Compound, Symmetry, System, Functional, Ionization potential (IP) [eV]
SnSeTe, Pnma, "(010) surface, 8.0 Å film", rMGGAC, 5.14
ZrTiS₂Se₂, P2/m, "nanosheet, 1 layer", r2SCAN+D3(BJ), 5.81